We ran r²SCAN on an O vacancy with added 2 H near the interface of Al2O3 on In0.5Ga0.5As(110) (0.3 Å into the amorphous Al2O3 from interface 1, the upper (110) face of In0.5Ga0.5As against Al2O3) (remark: one site in one model; this method missed its lab check) and found that its As–H bond length in charge state +2 is 1.500 Å, its harmonic As-H bond-stretching frequency, q = +2 is 2274 cm⁻¹, its As-H stretching-mode wavenumber including anharmonicity, charge state +2 is 2206 cm⁻¹, its harmonic ν(As-D) at q = +2 is 1619 cm⁻¹ and its anharmonic fundamental As–²H stretch wavenumber, charge state +2 is 1584 cm⁻¹.